Calculated properties

| compound | space group | system | method | remark | defect formation enthalpy ΔH_f [eV] |
|---|---|---|---|---|---|
| InBi4Se7 (indium bismuth selenide) | P-3m1 | neutral V_Bi center (site 2 of 2), 36-atom supercell, referenced to the pure elements | optPBE-vdW | doubtful: it includes the strain energy of another functional's geometry | 2.15 |
| La2Rh2Pd4B | P4/mmm | neutral Pd vacancy (13-fold site), 36-atom cell, from the pure elements | PBEsol | - | 1.52 |
| Ti-Ta-Al compound Ti4TaAl5 | P2/m | neutral V_Al center (site 1 of 3), 30-atom supercell, referenced to the pure elements | HSE06 | doubtful: it includes the strain energy of another functional's geometry | 3.26 |
| Pt-Au-Cu compound Pt4AuCu | P4/mmm | neutral V_Cu center, 24-atom supercell, referenced to the pure elements | r2SCAN | - | 1.52 |